periclase (MgO), complex of sodium at the magnesium position and a vacancy on the oxygen sublattice (NaMg–VO), net charge +1 e / r²SCAN (remark: such values missed their lab check, which had only other elements; the frozen core may make Mg's shifts 10 to 20% too large) / initial-state EB(defective) − EB(pristine) for Mg 2p, averaged over 4 atoms 2.5 Å from the defect center: 0.68 eV / initial-state Mg 2p BE shift vs. pristine bulk (one atom, 3.4 Å from defect center): 0.79 eV